First-principles data

Within r²SCAN with HSE06 band edges, interstitial H in SrCa3Hf4O12 (space group Pm) is found to have an E(+/-) - E$_{VBM}$ of 4.34 eV and an E$_{CBM}$ - E(+/-) of 1.73 eV. Within r²SCAN+rVV10, Tl₃Pm₂ErTe₆ (space group C2/m, monoclinic) is found to have a heat of formation of -1.2 eV/atom.